Computed values

Within HSE, Sc replacing Si in quartz (SiO2) (space group P3221) (charge 0, spin 1/2, about C1 symmetry, nucleus: O with 2 Si at 1.60 to 1.63 Å, 2.52 Å from the atom with the most spin) (remark: HSE06, which gave the structure, may spread the hole too far) is found to have a p-projected spin magnetization within the atom's PAW sphere of 0.078 electrons. Within ωB97M-V/SMD//B3LYP-D4 with no outer waters, [MnF4(H2O)2]− in water (octahedral geometry, quintet state) is found to have an intrinsic atomic orbital (IAO) charge of the Mn atom of 1.76 e, a mean IAO ligand charge ⟨q(F)⟩ of -0.72 e, an average intrinsic atomic orbital (IAO) charge per coordinated water molecule of 0.06 e, a q_IAO(most positive H) of 0.424 e and a spin population at the Mn center of 3.80.